{"formula": "Zr3NiPd3As4", "sg": "Pm", "xc": "r2SCAN meta-GGA", "mean Zr Bader volume [Å3]": 14.0, "mean Ni Bader volume [Å3]": 13.3, "mean Pd Bader volume [Å3]": 18.5, "mean As Bader volume [Å3]": 21.2}
{"formula": "MgAl5", "sg": "P-6m2, no. 187", "xc": "r2SCAN meta-GGA", "mean Mg Bader volume [Å3]": 7.1, "mean Al Bader volume [Å3]": 18.8}
{"formula": "Lu3Ru2Hg", "sg": "P4/mmm", "xc": "r2SCAN meta-GGA", "mean Lu Bader volume [Å3]": 14.6, "mean Ru Bader volume [Å3]": 24.1, "mean Hg Bader volume [Å3]": 28.2}
{"formula": "Ti4VGa3", "sg": "I4/mcm", "xc": "r2SCAN meta-GGA", "mean Ti Bader volume [Å3]": 12.2, "mean V Bader volume [Å3]": 13.5, "mean Ga Bader volume [Å3]": 21.4}
{"formula": "Tb3Cu4Ge4", "sg": "Immm, no. 71", "xc": "r2SCAN meta-GGA", "mean Tb Bader volume [Å3]": 16.7, "mean Cu Bader volume [Å3]": 14.5, "mean Ge Bader volume [Å3]": 21.2}
{"formula": "SrAuAl", "sg": "P4/nmm, no. 129", "xc": "r2SCAN meta-GGA", "mean Sr Bader volume [Å3]": 21.6, "mean Au Bader volume [Å3]": 41.9, "mean Al Bader volume [Å3]": 10.6}
{"formula": "RbNa2GeF8", "sg": "P2/m", "xc": "r2SCAN meta-GGA", "mean Rb Bader volume [Å3]": 25.2, "mean Na Bader volume [Å3]": 8.7, "mean Ge Bader volume [Å3]": 5.4, "mean F Bader volume [Å3]": 15.9}
{"formula": "Pt2NiAl", "sg": "Cmmm, no. 65", "xc": "r2SCAN meta-GGA", "mean Pt Bader volume [Å3]": 19.6, "mean Ni Bader volume [Å3]": 10.3, "mean Al Bader volume [Å3]": 4.8}
{"formula": "C2H3N3S", "sg": "P21/c", "xc": "r²SCAN+rVV10", "mean C Bader volume [Å3]": 8.3, "mean H Bader volume [Å3]": 3.8, "mean N Bader volume [Å3]": 14.6, "mean S Bader volume [Å3]": 25.1}
{"formula": "ZrTi5", "sg": "P-62m, no. 189", "xc": "r2SCAN meta-GGA", "mean Zr Bader volume [Å3]": 22.8, "mean Ti Bader volume [Å3]": 17.3}
{"formula": "ScPaSe4", "sg": "C2/m, no. 12", "xc": "r²SCAN+rVV10", "mean Sc Bader volume [Å3]": 10.9, "mean Pa Bader volume [Å3]": 19.8, "mean Se Bader volume [Å3]": 34.6}
{"formula": "ZnInSn2", "sg": "P4/mmm", "xc": "r2SCAN meta-GGA", "mean Zn Bader volume [Å3]": 17.2, "mean In Bader volume [Å3]": 25.8, "mean Sn Bader volume [Å3]": 26.7}
{"formula": "Ti6SiC4", "sg": "Cmcm", "xc": "r2SCAN meta-GGA", "mean Ti Bader volume [Å3]": 9.1, "mean Si Bader volume [Å3]": 22.4, "mean C Bader volume [Å3]": 13.1}
{"formula": "Ce2O(CN2)2", "sg": "C2/c", "xc": "r2SCAN meta-GGA", "mean Ce Bader volume [Å3]": 17.8, "mean C Bader volume [Å3]": 5.8, "mean O Bader volume [Å3]": 12.8, "mean N Bader volume [Å3]": 15.4}
{"formula": "Li2MnHf2Se6", "sg": "C2/m, no. 12", "xc": "r2SCAN meta-GGA", "mean Li Bader volume [Å3]": 3.9, "mean Mn Bader volume [Å3]": 12.4, "mean Hf Bader volume [Å3]": 13.1, "mean Se Bader volume [Å3]": 33.0}
{"formula": "Fe2VGa", "sg": "Fm-3m, no. 225", "xc": "r2SCAN meta-GGA", "mean Fe Bader volume [Å3]": 12.7, "mean V Bader volume [Å3]": 10.2, "mean Ga Bader volume [Å3]": 13.1}
{"formula": "La6Pt3C", "sg": "P21/c", "xc": "r2SCAN meta-GGA", "mean La Bader volume [Å3]": 25.6, "mean Pt Bader volume [Å3]": 35.9, "mean C Bader volume [Å3]": 19.2}
{"formula": "MgPd2Ga2", "sg": "P4/mbm", "xc": "r2SCAN meta-GGA", "mean Mg Bader volume [Å3]": 6.3, "mean Pd Bader volume [Å3]": 21.4, "mean Ga Bader volume [Å3]": 14.5}
{"formula": "RbNa2AgO2", "sg": "Pnnm, no. 58", "xc": "r2SCAN meta-GGA", "mean Rb Bader volume [Å3]": 26.2, "mean Na Bader volume [Å3]": 9.4, "mean Ag Bader volume [Å3]": 29.0, "mean O Bader volume [Å3]": 19.6}
{"formula": "MnMo6Te6", "sg": "C2/m, no. 12", "xc": "r²SCAN+rVV10", "mean Mn Bader volume [Å3]": 14.1, "mean Mo Bader volume [Å3]": 15.2, "mean Te Bader volume [Å3]": 36.4}
{"formula": "RbNbOBr2Cl2", "sg": "C2", "xc": "r²SCAN+rVV10", "mean Rb Bader volume [Å3]": 26.5, "mean Nb Bader volume [Å3]": 10.9, "mean O Bader volume [Å3]": 15.2, "mean Br Bader volume [Å3]": 35.5, "mean Cl Bader volume [Å3]": 30.1}
{"formula": "Ca2Pd4InSn3", "sg": "P-4m2", "xc": "r2SCAN meta-GGA", "mean Ca Bader volume [Å3]": 15.2, "mean Pd Bader volume [Å3]": 24.3, "mean In Bader volume [Å3]": 21.8, "mean Sn Bader volume [Å3]": 24.2}
{"formula": "Sc2NiIrIn4", "sg": "Amm2, no. 38", "xc": "r2SCAN meta-GGA", "mean Sc Bader volume [Å3]": 12.6, "mean Ni Bader volume [Å3]": 18.0, "mean Ir Bader volume [Å3]": 26.2, "mean In Bader volume [Å3]": 22.1}
{"formula": "TaHI6", "sg": "P-1, no. 2", "xc": "r²SCAN+rVV10", "mean Ta Bader volume [Å3]": 14.3, "mean H Bader volume [Å3]": 4.9, "mean I Bader volume [Å3]": 43.6}
{"formula": "Cs2KMo3F12", "sg": "R-3m", "xc": "r²SCAN+U", "mean Cs Bader volume [Å3]": 39.5, "mean K Bader volume [Å3]": 19.8, "mean Mo Bader volume [Å3]": 13.0, "mean F Bader volume [Å3]": 16.6}
{"formula": "Rb(O2)F2", "sg": "P-1, no. 2", "xc": "r²SCAN+rVV10", "mean Rb Bader volume [Å3]": 25.7, "mean O Bader volume [Å3]": 12.7, "mean F Bader volume [Å3]": 17.0}
{"formula": "H2TeO4", "sg": "Pc", "xc": "r²SCAN+rVV10", "mean H Bader volume [Å3]": 1.7, "mean Te Bader volume [Å3]": 8.3, "mean O Bader volume [Å3]": 13.7}
{"formula": "Ag4InGa2", "sg": "Cmmm, no. 65", "xc": "r2SCAN meta-GGA", "mean Ag Bader volume [Å3]": 18.7, "mean In Bader volume [Å3]": 21.6, "mean Ga Bader volume [Å3]": 17.2}
{"formula": "Ce2NpN4", "sg": "Pbam, no. 55", "xc": "r2SCAN meta-GGA", "mean Ce Bader volume [Å3]": 17.7, "mean Np Bader volume [Å3]": 15.6, "mean N Bader volume [Å3]": 14.0}
{"formula": "RbSnI2Br", "sg": "P21/m, no. 11", "xc": "r²SCAN+rVV10", "mean Rb Bader volume [Å3]": 30.2, "mean Sn Bader volume [Å3]": 27.4, "mean I Bader volume [Å3]": 52.4, "mean Br Bader volume [Å3]": 44.8}
{"formula": "BaAgAl2Sn", "sg": "I4mm, no. 107", "xc": "r2SCAN meta-GGA", "mean Ba Bader volume [Å3]": 27.0, "mean Ag Bader volume [Å3]": 29.9, "mean Al Bader volume [Å3]": 16.1, "mean Sn Bader volume [Å3]": 35.9}
{"formula": "CoPt2O6", "sg": "P-31m, no. 162", "xc": "r²SCAN+U", "mean Co Bader volume [Å3]": 8.9, "mean Pt Bader volume [Å3]": 11.9, "mean O Bader volume [Å3]": 10.6}